Simulation summary

| Compound | System | Functional | Remark | Result |
|---|---|---|---|---|
| a-Ga-Zn-O (cation ratio Ga:Zn = 1:1) | O atom (bonded to 3 Ga; 3.00 Å from the defect) at an O vacancy holding one H (charge -1; as H on metal; the missing O was bonded to 2 Ga and 1 Zn; nearest metals Ga at 1.8 Å, Ga at 1.8 Å, Zn at 2.4 Å, Zn at 3.0 Å and Zn at 3.3 Å) | HSE06 on r2SCAN geometries | such values missed their lab check; a learned potential made the glass; metals trap two of the electrons | ¹⁷O quadrupolar coupling constant C_Q 5.67 MHz |
| Ga2O3 (amorphous) | O atom (bonded to 3 Ga; 3.92 Å from the defect) at interstitial H (charge -1; as a hydroxyl; nearest metals Ga at 2.3 Å, Ga at 2.5 Å, Ga at 2.7 Å, Ga at 2.8 Å and Ga at 3.0 Å) | HSE06 on r2SCAN geometries | such values missed their lab check; a learned potential made the glass; metals trap two of the electrons; includes a lasting rearrangement of the glass | ¹⁷O quadrupolar coupling constant C_Q 4.28 MHz |
| amorphous Ga-Zn oxide (Ga:Zn = 2:1) | O atom (bonded to 2 Ga and 1 Zn; 3.02 Å from the defect) at an O vacancy with one H 4.1 Å away (charge -1; as H on metal; the missing O was bonded to 2 Ga and 1 Zn; the metals nearest to the vacant site are Zn at 1.3 Å, Ga at 1.4 Å, Ga at 2.5 Å, Ga at 3.3 Å and Ga at 3.7 Å) | r2SCAN | such values missed their lab check; a learned potential made the glass; metals trap two of the electrons; includes a lasting rearrangement of the glass | ¹⁷O quadrupolar coupling constant C_Q 5.62 MHz; electric-field-gradient (EFG) asymmetry η 0.41 |
| a-In-Ga-O (cation ratio In:Ga = 2:1) | O atom (bonded to 2 In and 2 Ga; 3.32 Å from the defect) at an O vacancy (charge +2; the missing O was bonded to 2 In and 2 Ga; nearest metals In at 1.8 Å, Ga at 2.1 Å, In at 2.2 Å, Ga at 2.6 Å and Ga at 3.4 Å) | r2SCAN | such values missed their lab check; a learned potential made the glass; includes a lasting rearrangement of the glass | ¹⁷O quadrupolar coupling constant C_Q 1.50 MHz; electric-field-gradient (EFG) asymmetry η 0.79 |
| a-Ga-Zn-O (cation ratio Ga:Zn = 5:1) | O atom (bonded to 2 Ga and 1 Zn; 3.41 Å from the defect) at an O vacancy (charge 0; the missing O was bonded to 2 Ga and 1 Zn; nearest metals Ga at 1.6 Å, Ga at 1.6 Å, Zn at 2.3 Å, Ga at 2.9 Å and Ga at 3.2 Å) | HSE06 on r2SCAN geometries | such values missed their lab check; a learned potential made the glass | ¹⁷O quadrupolar coupling constant C_Q 6.16 MHz |
| a-In-Zn-O (cation ratio In:Zn = 1:2) | O atom (bonded to 1 In and 3 Zn at 1.91 to 2.15 Å), undefected host, quenched structure no. 7 | r2SCAN | such values missed their lab check; a learned potential made the glass; the sign means little, as η is near 1 | ¹⁷O quadrupolar coupling constant C_Q 1.45 MHz; electric-field-gradient (EFG) asymmetry η 0.96 |
| a-In-Zn-O (cation ratio In:Zn = 5:1) | O atom (bonded to 3 In and 1 Zn; 2.90 Å from the defect) at interstitial H (charge +1; as a hydroxyl; nearest metals In at 2.6 Å, In at 2.6 Å, In at 2.6 Å, In at 2.8 Å and Zn at 2.8 Å) | LAK on r2SCAN geometries | such values missed their lab check; a learned potential made the glass; includes a lasting rearrangement of the glass | ¹⁷O quadrupolar coupling constant C_Q 2.43 MHz |
| amorphous In-Zn oxide (In:Zn = 1:3) | O atom (bonded to 2 In and 2 Zn at 1.97 to 2.25 Å), defect-free, quenched sample 7 | HSE06 on r2SCAN geometries | such values missed their lab check; a learned potential made the glass | ¹⁷O quadrupolar coupling constant C_Q 1.70 MHz |
| a-Ga-Zn-O (cation ratio Ga:Zn = 1:5) | O atom (bonded to 1 Ga and 3 Zn at 1.93 to 2.07 Å), undefected host, quenched structure no. 3 | r2SCAN | such values missed their lab check; a learned potential made the glass | ¹⁷O quadrupolar coupling constant C_Q -2.48 MHz; electric-field-gradient (EFG) asymmetry η 0.10 |
| amorphous InGaZnO_x (In/Ga/Zn molar ratio 2/1/2) | O atom (bonded to 2 In and 1 Ga; 3.32 Å from the defect) at an O vacancy holding one H (charge +1; as H on metal; the missing O was bonded to 1 In and 3 Zn; nearest metals Zn at 1.9 Å, Zn at 2.3 Å, Zn at 2.5 Å, In at 2.8 Å and Zn at 3.8 Å) | r2SCAN | such values missed their lab check; a learned potential made the glass | ¹⁷O quadrupolar coupling constant C_Q 4.47 MHz; electric-field-gradient (EFG) asymmetry η 0.80 |
| amorphous Ga-Zn oxide (Ga:Zn = 1:2) | O atom (bonded to 2 Ga and 1 Zn; 2.85 Å from the defect) at an O vacancy (charge 0; the missing O was bonded to 3 Ga; nearest metals Ga at 1.4 Å, Ga at 1.7 Å, Ga at 2.4 Å, Zn at 3.4 Å and Zn at 3.7 Å) | HSE06 on r2SCAN geometries | such values missed their lab check; a learned potential made the glass; includes a lasting rearrangement of the glass | ¹⁷O quadrupolar coupling constant C_Q 5.58 MHz |
| amorphous InGaZnO_x (In/Ga/Zn molar ratio 1/1/2) | O atom (bonded to 1 Ga and 3 Zn; 3.06 Å from the defect) at interstitial H (charge -1; as a hydroxyl; nearest metals Zn at 2.4 Å, Zn at 2.4 Å, Zn at 2.5 Å, Zn at 2.8 Å and In at 2.9 Å) | LAK on r2SCAN geometries | such values missed their lab check; a learned potential made the glass; it may ionize in a larger cell; metals trap two of the electrons, and in HSE06 such forms are almost never as stable as charge +1; includes a lasting rearrangement of the glass | ¹⁷O quadrupolar coupling constant C_Q -1.22 MHz |
| a-In-Ga-O (cation ratio In:Ga = 1:2) | O atom (bonded to 3 Ga; 2.99 Å from the defect) at an O vacancy (charge 0; the missing O was bonded to 1 In and 2 Ga; nearest metals Ga at 1.7 Å, In at 1.8 Å, Ga at 2.4 Å, Ga at 3.4 Å and Ga at 3.4 Å) | HSE06 on r2SCAN geometries | such values missed their lab check; a learned potential made the glass; it may ionize in a larger cell | ¹⁷O quadrupolar coupling constant C_Q 6.25 MHz |
| In2O3 (amorphous) | O atom (bonded to 3 In; 3.14 Å from the defect) at interstitial H (charge +1; as a hydroxyl; nearest metals In at 2.6 Å, In at 2.7 Å, In at 2.8 Å, In at 2.9 Å and In at 2.9 Å) | HSE06 on r2SCAN geometries | such values missed their lab check; a learned potential made the glass | ¹⁷O quadrupolar coupling constant C_Q 4.10 MHz |
| amorphous In-Ga-Zn oxide (In:Ga:Zn = 5:1:3) | O atom (bonded to 1 In, 1 Ga and 1 Zn at 1.87 to 2.07 Å), defect-free, quenched sample 5 | HSE06 on r2SCAN geometries | such values missed their lab check; a learned potential made the glass | ¹⁷O quadrupolar coupling constant C_Q 5.41 MHz |
| amorphous In-Ga-Zn oxide (In:Ga:Zn = 3:2:1) | O atom (bonded to 3 In at 2.08 to 2.21 Å), defect-free, quenched sample 4 | HSE06 on r2SCAN geometries | such values missed their lab check; a learned potential made the glass | ¹⁷O quadrupolar coupling constant C_Q 5.75 MHz |